Computed values

- Ga1 Rh1 Y1 (Pnma): DFT-r2SCAN magnetic moment per atom 0.00 Bohr magnetons per atom
- Ag3SnTe4 (I-42m), (101) surface: r2SCAN+rVV10 (remark: perhaps lowered by a distortion) surface formation energy 0.37 J m⁻²